First-principles data

Ge2Ga2Te5 [P-3m1], +1% biaxial strain in the (0001) plane
functional: DFT-LDA
remark: doubtful
density of states N(E) averaged over approximately EF ± 0.2 eV: 0.380 states/eV per atom
total energy per atom referenced to zero strain: 1.419 meV atom⁻¹

BaAl2 [Fd-3m], on the lattice of CaAl2
functional: r2SCAN meta-GGA
density of states N(E) averaged over approximately EF ± 0.2 eV: 0.444 states/eV per atom
Voigt–Reuss–Hill shear modulus: 54.15 GPa
polycrystalline Young's modulus (Hill): 135.2 GPa
stiffness matrix element C11: 158.2 GPa
stiffness matrix element C12: 55.25 GPa
stiffness matrix element C44: 56.03 GPa

PbZnTiS4 [R3m]
functional: PBE+D3(BJ)
density of states N(E) averaged over approximately EF ± 0.2 eV: 0.475 states/eV per atom
spin polarization around the Fermi energy: 15.72 %
highest spin magnetic moment among all atomic sites: 0.108 μB

Mn2RhCoGe2 [P-6m2]
functional: r2SCAN meta-GGA
density of states N(E) averaged over approximately EF ± 0.2 eV: 0.527 states/eV per atom
spin polarization around the Fermi energy: -19.52 %
highest spin magnetic moment among all atomic sites: 3.505 μB

CoPtMnNi [P4mm]
functional: DFT (PBEsol)
density of states N(E) averaged over approximately EF ± 0.2 eV: 1.455 states/eV per atom
mean magnitude of the group velocity on the Fermi surface: 1.941 10⁵ m/s
spin polarization around the Fermi energy: -1.32 %
highest spin magnetic moment among all atomic sites: 2.719 μB

CSi2 [P3m1]
functional: RPBE
density of states N(E) averaged over approximately EF ± 0.2 eV: 0.179 states/eV per atom

ZrWMo2Si4 [Pmm2]
functional: r2SCAN meta-GGA
density of states N(E) averaged over approximately EF ± 0.2 eV: 0.455 states/eV per atom

Cr4ZnSiC2 [P-6m2], +0.8% biaxial strain in the (0001) plane
functional: DFT (PBE)
density of states N(E) averaged over approximately EF ± 0.2 eV: 0.693 states/eV per atom

orthorhombic osmium diboride [Pmmn]
functional: rSCAN
density of states N(E) averaged over approximately EF ± 0.2 eV: 0.184 states/eV per atom

Au2Ni3Sn2 [C2/m], +0.75% uniaxial strain along [001]
functional: revPBE
density of states N(E) averaged over approximately EF ± 0.2 eV: 0.682 states/eV per atom

TiVCSn [P3m1], at 12 GPa
functional: DFT (PBEsol)
density of states N(E) averaged over approximately EF ± 0.2 eV: 0.870 states/eV per atom
spin polarization around the Fermi energy: 9.13 %
highest spin magnetic moment among all atomic sites: 0.463 μB

FePd4 [R-3m], on the lattice of FeCu4
functional: optB88-vdW
density of states N(E) averaged over approximately EF ± 0.2 eV: 1.013 states/eV per atom
spin polarization around the Fermi energy: -7.89 %
highest spin magnetic moment among all atomic sites: 2.687 μB

Hf5AlSiC3 [R3m]
functional: DFT (PBEsol)
density of states N(E) averaged over approximately EF ± 0.2 eV: 0.310 states/eV per atom

beta-SrSi2 [I41/amd]
functional: r2SCAN meta-GGA
density of states N(E) averaged over approximately EF ± 0.2 eV: 0.260 states/eV per atom

SrScB4C4 [P4/m]
functional: r2SCAN meta-GGA
density of states N(E) averaged over approximately EF ± 0.2 eV: 0.099 states/eV per atom

BaSb2 [C2/m]
functional: r2SCAN meta-GGA
density of states N(E) averaged over approximately EF ± 0.2 eV: 0.434 states/eV per atom
mean magnitude of the group velocity on the Fermi surface: 4.986 10⁵ m/s

NiCuAl [I4mm], +1% biaxial strain in the (100) plane
functional: RPBE
density of states N(E) averaged over approximately EF ± 0.2 eV: 0.449 states/eV per atom
mean magnitude of the group velocity on the Fermi surface: 6.385 10⁵ m/s

TlAlAs2 [P4/mmm], at 4.5 GPa
functional: r2SCAN meta-GGA
remark: doubtful
density of states N(E) averaged over approximately EF ± 0.2 eV: 0.345 states/eV per atom

InSbSe3 [Immm]
functional: LAK
density of states N(E) averaged over approximately EF ± 0.2 eV: 0.327 states/eV per atom

MoReS4 [P-6m2], at 1.5 GPa
functional: rev-vdW-DF2
density of states N(E) averaged over approximately EF ± 0.2 eV: 0.576 states/eV per atom

body-centered cubic molybdenum
functional: AM05
density of states N(E) averaged over approximately EF ± 0.2 eV: 0.613 states/eV per atom
mean magnitude of the group velocity on the Fermi surface: 8.099 10⁵ m/s

SnPb2Ge3 [I-4m2]
functional: DFT (PBE)
density of states N(E) averaged over approximately EF ± 0.2 eV: 0.157 states/eV per atom

ReVS2Se2 [P3m1], at 1.5 GPa
functional: DFT-LDA
density of states N(E) averaged over approximately EF ± 0.2 eV: 0.859 states/eV per atom

EuFe2PAs [I4mm], -1.6% uniaxial strain along [100]
functional: DFT (PBE)
remark: doubtful
density of states N(E) averaged over approximately EF ± 0.2 eV: 0.884 states/eV per atom
spin polarization around the Fermi energy: 39.49 %

NbSSe, two-dimensional structure
functional: DFT (PBEsol)
density of states N(E) averaged over approximately EF ± 0.2 eV: 0.890 states/eV per atom

tin(II) telluride (SnTe) [R-3m], on the lattice of GeTe
functional: DFT-LDA
remark: doubtful
density of states N(E) averaged over approximately EF ± 0.2 eV: 0.123 states/eV per atom

PtNiGeSi [P21/m]
functional: DFT (PBE)
density of states N(E) averaged over approximately EF ± 0.2 eV: 0.371 states/eV per atom

rutile VO2 [P42/mnm]
functional: r2SCAN+rVV10
density of states N(E) averaged over approximately EF ± 0.2 eV: 0.439 states/eV per atom
spin polarization around the Fermi energy: 100 %
highest spin magnetic moment among all atomic sites: 1.114 μB

IrAl3 [Pmm2]
functional: DFT (PBE)
density of states N(E) averaged over approximately EF ± 0.2 eV: 0.241 states/eV per atom
mean magnitude of the group velocity on the Fermi surface: 4.902 10⁵ m/s
Voigt–Reuss–Hill shear modulus: 41.90 GPa
polycrystalline Young's modulus (Hill): 114.7 GPa
νH: 0.369
polycrystalline longitudinal sound velocity: 5.098 km/s

Ru3Co5 [Pmm2], -3% biaxial strain in the (010) plane
functional: DFT (PBE)
density of states N(E) averaged over approximately EF ± 0.2 eV: 1.421 states/eV per atom

TaCrC2 [P4/mmm]
functional: DFT (PBE)
remark: doubtful
density of states N(E) averaged over approximately EF ± 0.2 eV: 0.520 states/eV per atom

InGaSbCl [P3m1], at 3 GPa
functional: DFT-LDA
density of states N(E) averaged over approximately EF ± 0.2 eV: 0.352 states/eV per atom